Simulation summary

| crystal | space group | method | density of states at the Fermi energy [per eV per atom] |
|---|---|---|---|
| YNi2As2 | I4/mmm, tetragonal | DFT-r2SCAN | 0.33 |
| Sm3Os | Pnma, orthorhombic | DFT-r2SCAN | 0.74 |
| Nb4InC2S | P-6m2, hexagonal | DFT-r2SCAN | 0.35 |
| Ba3Cu2RuO9 | C2/m, monoclinic | r2SCAN+U | 0.38 |
| Ba2In3Ga4Ge | P-4m2 | DFT-r2SCAN | 0.27 |
| Mo2Pt | C2/m | DFT-r2SCAN | 0.61 |
| SrZnGa | Imm2 | DFT-r2SCAN | 0.40 |
| Ta2Nb2C3 | C2/m, monoclinic | DFT-r2SCAN | 0.36 |